DFT results

DFT (r2SCAN) run on Ca5Pt4 (C2/m) (remark: metallic, and in good metals electrons carry most of the heat) finished: Pugh's ratio B/G = 2.76, longitudinal wave speed c_L = 3.50 km/s, transverse sound velocity = 1.73 km/s, average sound velocity = 1.94 km/s, θ_D = 201 K, amorphous limit of the lattice thermal conductivity = 0.47 W/m-K
DFT (r2SCAN) run on La2Pd4GeAs3 (P-4m2) finished: mean imaginary dielectric constant ε₂ due to interband transitions at wavelengths of 800 to 2500 nm = 30
r²SCAN+rVV10 run on Ca5Sb2Te2 (Cmce) finished: Pugh's ratio B/G = 1.62, longitudinal wave speed c_L = 4.17 km/s, transverse sound velocity = 2.43 km/s, average sound velocity = 2.69 km/s, θ_D = 255 K, amorphous limit of the lattice thermal conductivity = 0.51 W/m-K
r²SCAN shifted to the HSE06 gap run on K2Be2SnF8 (R-3m) finished: ordinary index n_o at 589 nm (E ⊥ c) = 1.58, refractive index along the c axis at 589 nm = 1.57